Simulation summary

At the PBE with spin-orbit coupling, by independent particles and with the shift to HSE06's gap, at long wavelengths level, PbThF8 [P-1, #2] (gap: HSE06, wavelength: 589, thickness: 500) shows a static refractive index (independent-particle approximation with spin-orbit coupling) of 1.69 and a long-wavelength birefringence in the independent-particle approximation with spin-orbit coupling of 0.023.